Computed values

Calculations on the SiH₂(SiH₃)-H + CH3COOOH + HF reaction in water oxidizing the Si-H bond (silicon cluster model) (3 extra waters included explicitly, relative to the preassociated etchant at 1 M, single-step oxidation path) with ωB97M-V/SMD//B3LYP-D4 (remark: this method missed its lab check; the change with temperature is unreliable) yield an overall free-energy barrier ΔG‡ (80 °C, largest climb from the reactants or any earlier minimum) of 148.4 kJ/mol and a common logarithm of the transition-state theory (TST) rate per bond per second with 1 molar pre-associated etchant at 80 °C of -9.1. Calculations on the aqueous cleavage of the Si-N bond of Si(NHSiH3)2F-NHSiH3 (a cluster model of silicon nitride) by HCl (3 further explicit waters, etchant at 1 mol/L, its parts already together, associative path) with ωB97M-V/SMD//B3LYP-D4 (remark: this method missed its lab check; the change with temperature is unreliable; ωB97M-V's Si-N barriers are far below those from measured etch rates) yield an overall free-energy barrier ΔG‡ (80 °C, largest climb from the reactants or any earlier minimum) of 56.4 kJ/mol and a common logarithm of the transition-state theory (TST) rate per bond per second with 1 molar pre-associated etchant at 80 °C of 4.5. With ωB97M-V/SMD//B3LYP-D4, we obtain for bond-breaking attack by aqueous H₂O₂, whose O–O bond stays intact, on the Y–O bond of the Y-silicate model cluster Y(OH)₂(H₂O)–OSi(OH)₃ (3 additional explicit waters, etchant concentration 1 mol/L, via initial coordination of the entering group to the metal) (remark: this method missed its lab check; the change with temperature is unreliable; the metal has fewer neighbors than in many solids, so may react far more easily than its film; the metal may hold too few waters; ωB97M-V's barriers on metals are below measured ones; forms with a further bridge, which can be much lower, were left out) an overall free-energy barrier ΔG‡ (80 °C, largest climb from the reactants or any earlier minimum) of 35.4 kJ/mol and a log10(k_Eyring/s⁻¹) per bond at 80 °C with 1 mol/L etchant of 7.6. With ωB97M-V/SMD//B3LYP-D4, we obtain for B–N bond cleavage in B(NH₂)(OH)–NHB(NH₂)₂ (cluster model of BN) by aqueous H₃PO₄ (with 3 extra explicit water molecules and 1 M etchant, via an associative route) (remark: this method missed its lab check; the change with temperature is unreliable; probably overstates the barrier, as another protonated group would leave first) an overall free-energy barrier ΔG‡ (80 °C, largest climb from the reactants or any earlier minimum) of 48.8 kJ/mol, a log10(k_Eyring/s⁻¹) per bond at 80 °C with 1 mol/L etchant of 5.7, an overall free-energy barrier ΔG‡ (160 °C, largest climb from the reactants or any earlier minimum) of 54.5 kJ/mol and a log10(k_Eyring/s⁻¹) per bond at 160 °C with 1 mol/L etchant of 6.4. With ωB97M-V/SMD//B3LYP-D4, we obtain for the aqueous cleavage of the Ti-N bond of Ti(OOH)(OH)2-NHTi(OH)3 (a cluster model of titanium nitride in peroxide) by H3PO4 (3 additional explicit waters, etchant concentration 1 mol/L, via initial coordination of the entering group to the metal) (remark: this method missed its lab check; the change with temperature is unreliable; the metal has fewer neighbors than in many solids, so may react far more easily than its film; the metal may hold too few waters; ωB97M-V's barriers on metals are below measured ones; forms with a further bridge, which can be much lower, were left out) an overall free-energy barrier ΔG‡ (80 °C, largest climb from the reactants or any earlier minimum) of 31.1 kJ/mol, a log10(k_Eyring/s⁻¹) per bond at 80 °C with 1 mol/L etchant of 8.3, an overall free-energy barrier ΔG‡ (160 °C, largest climb from the reactants or any earlier minimum) of 31.1 kJ/mol and a log10(k_Eyring/s⁻¹) per bond at 160 °C with 1 mol/L etchant of 9.2. With ωB97M-V/SMD//B3LYP-D4, we obtain for the aqueous cleavage of the In-O bond of InCl2(H2O)-OIn(OH)2(H2O) (a cluster model of In2O3) by HF (3 further explicit waters, etchant at 1 mol/L, a path on which the metal first binds the new group) (remark: this method missed its lab check; the change with temperature is unreliable; the metal has fewer neighbors than in many solids, so may react far more easily than its film; the metal may hold too few waters; ωB97M-V's barriers on metals are below measured ones; forms with a further bridge, which can be much lower, were left out) an overall free-energy barrier ΔG‡ (80 °C, largest climb from the reactants or any earlier minimum) of 37.8 kJ/mol and a log10(k_Eyring/s⁻¹) per bond at 80 °C with 1 mol/L etchant of 7.3. With ωB97M-V/SMD//B3LYP-D4, we obtain for the aqueous cleavage of the In-O bond of In(OH)2(H2O)-OGa(OH)2(H2O) (a cluster model of an oxide of In, Ga, Zn or Sn, such as IGZO or ITO) by HCl (3 further explicit waters, etchant at 1 mol/L, its parts already together, a path on which the metal first binds the new group) (remark: this method missed its lab check; the change with temperature is unreliable; the metal has fewer neighbors than in many solids, so may react far more easily than its film; the metal may hold too few waters; ωB97M-V's barriers on metals are below measured ones; forms with a further bridge, which can be much lower, were left out) an overall free-energy barrier ΔG‡ (80 °C, largest climb from the reactants or any earlier minimum) of 37.9 kJ/mol and a common logarithm of the transition-state theory (TST) rate per bond per second with 1 molar pre-associated etchant at 80 °C of 7.3. With ωB97M-V/SMD//B3LYP-D4, we obtain for the aqueous cleavage of the Si-Si bond of SiH(OSiH3)(SiH3)-SiH3 (a cluster model of silicon's native oxide) by water (helped by H3PO4) (with 3 extra explicit water molecules and 1 M etchant, via an associative route) (remark: this method missed its lab check; the change with temperature is unreliable) an overall free-energy barrier ΔG‡ (80 °C, largest climb from the reactants or any earlier minimum) of 134.6 kJ/mol, a log10(k_Eyring/s⁻¹) per bond at 80 °C with 1 mol/L etchant of -7.0, an overall free-energy barrier ΔG‡ (160 °C, largest climb from the reactants or any earlier minimum) of 152.1 kJ/mol and a log10(k_Eyring/s⁻¹) per bond at 160 °C with 1 mol/L etchant of -5.4. With ωB97M-V/SMD//B3LYP-D4, we obtain for the aqueous cleavage of the Si-N bond of Si(NHSiH3)2(NH2)-NHSiH3 (a cluster model of silicon nitride) by two HF (3 further explicit waters, etchant at 1 mol/L, its parts already together, associative path) (remark: this method missed its lab check; the change with temperature is unreliable; ωB97M-V's Si-N barriers are far below those from measured etch rates) an overall free-energy barrier ΔG‡ (80 °C, largest climb from the reactants or any earlier minimum) of 34.8 kJ/mol and a common logarithm of the transition-state theory (TST) rate per bond per second with 1 molar pre-associated etchant at 80 °C of 7.7. With ωB97M-V/SMD//B3LYP-D4, we obtain for cleavage of the Sn-O bond of a Sn(CH₃)(OH)₂-OSn(OH)₂CH₃ model cluster (tin-oxo resist) by the anion HF₂⁻ in water (3 additional explicit waters, etchant concentration 1 mol/L, via initial coordination of the entering group to the metal) (remark: this method missed its lab check; the change with temperature is unreliable; the metal has fewer neighbors than in many solids, so may react far more easily than its film; the metal may hold too few waters; ωB97M-V's barriers on metals are below measured ones; forms with a further bridge, which can be much lower, were left out) an overall free-energy barrier ΔG‡ (80 °C, largest climb from the reactants or any earlier minimum) of 26.8 kJ/mol and a log10(k_Eyring/s⁻¹) per bond at 80 °C with 1 mol/L etchant of 8.9. Calculations on the scission of the Si-N bond of Si(NH₂)₃-NH₂ (a Si3N4 model cluster) by HF₂⁻ in aqueous solution (1 M etchant, no further explicit water, associative path) with ωB97M-V/SMD//B3LYP-D4 (remark: this method missed its lab check; the change with temperature is unreliable; with so few waters the barrier may be far off; ωB97M-V's Si-N barriers are far below those from measured etch rates) yield an overall free-energy barrier ΔG‡ (80 °C, largest climb from the reactants or any earlier minimum) of 73.9 kJ/mol and a log10(k_Eyring/s⁻¹) per bond at 80 °C with 1 mol/L etchant of 1.9. Calculations on H₃PO₄-induced splitting of Ti(OH)₃-OTi(OH)₃ (TiO₂ model cluster) at its Ti–O bond under aqueous conditions (explicit solvation +1 H₂O, etchant 1 mol·L⁻¹, initial binding of the incoming group at the metal) with ωB97M-V/SMD//B3LYP-D4 (remark: this method missed its lab check; the change with temperature is unreliable; rough, as its top isn't a saddle; B3LYP-D4 and ωB97M-V disagree, so the saddle may be misplaced; the metal has fewer neighbors than in many solids, so may react far more easily than its film; the metal may hold too few waters; ωB97M-V's barriers on metals are below measured ones; forms with a further bridge, which can be much lower, were left out) yield an overall free-energy barrier ΔG‡ (80 °C, largest climb from the reactants or any earlier minimum) of 49.1 kJ/mol, a log10(k_Eyring/s⁻¹) per bond at 80 °C with 1 mol/L etchant of 5.6, an overall free-energy barrier ΔG‡ (160 °C, largest climb from the reactants or any earlier minimum) of 51.1 kJ/mol and a log10(k_Eyring/s⁻¹) per bond at 160 °C with 1 mol/L etchant of 6.8. Calculations on Si cluster model SiF₃-SiH₂SiH₃ undergoing Si-Si oxidation by aqueous peroxyacetic acid (stepwise oxidation mechanism, 3 additional explicit waters, etchant concentration 1 mol/L) with ωB97M-V/SMD//B3LYP-D4 (remark: this method missed its lab check; the change with temperature is unreliable) yield an overall free-energy barrier ΔG‡ (80 °C, largest climb from the reactants or any earlier minimum) of 58.1 kJ/mol and a log10(k_Eyring/s⁻¹) per bond at 80 °C with 1 mol/L etchant of 4.3. With ωB97M-V/SMD//B3LYP-D4, we obtain for the aqueous cleavage of the Si-N bond of Si(NH2)3-N(SiH3)2 (a cluster model of silicon nitride) by water (helped by H3PO4) (3 further explicit waters, etchant at 1 mol/L, associative path) (remark: this method missed its lab check; the change with temperature is unreliable; probably overstates the barrier, as another protonated group would leave first; another of the molecules may react from a side branch more easily; ωB97M-V's Si-N barriers are far below those from measured etch rates) an overall free-energy barrier ΔG‡ (80 °C, largest climb from the reactants or any earlier minimum) of 62.9 kJ/mol, a log10(k_Eyring/s⁻¹) per bond at 80 °C with 1 mol/L etchant of 3.6, an overall free-energy barrier ΔG‡ (160 °C, largest climb from the reactants or any earlier minimum) of 63.7 kJ/mol and a log10(k_Eyring/s⁻¹) per bond at 160 °C with 1 mol/L etchant of 5.3. Calculations on Si–Si cleavage through H₃PO₄-assisted water attack on SiH(OH)₂-SiH₃ (a molecular model of silicon) in aqueous solution (adduct-free direct pathway, 1 M etchant, 3 added explicit waters) with ωB97M-V/SMD//B3LYP-D4 (remark: this method missed its lab check; the change with temperature is unreliable) yield an overall free-energy barrier ΔG‡ (80 °C, largest climb from the reactants or any earlier minimum) of 113.5 kJ/mol, a log10(k_Eyring/s⁻¹) per bond at 80 °C with 1 mol/L etchant of -3.9, an overall free-energy barrier ΔG‡ (160 °C, largest climb from the reactants or any earlier minimum) of 130.1 kJ/mol and a log10(k_Eyring/s⁻¹) per bond at 160 °C with 1 mol/L etchant of -2.7. Calculations on HCl-induced splitting of AlCl₂(H₂O)-AsH₂ (AlAs model cluster) at its Al–As bond under aqueous conditions (3 extra explicit H2O, [preassociated etchant] = 1 M, via initial coordination of the entering group to the metal) with ωB97M-V/SMD//B3LYP-D4 (remark: this method missed its lab check; the change with temperature is unreliable; the metal has fewer neighbors than in many solids, so may react far more easily than its film; the metal may hold too few waters; ωB97M-V's barriers on metals are below measured ones) yield an overall free-energy barrier ΔG‡ (80 °C, largest climb from the reactants or any earlier minimum) of 48.0 kJ/mol and a common logarithm of the transition-state theory (TST) rate per bond per second with 1 molar pre-associated etchant at 80 °C of 5.8.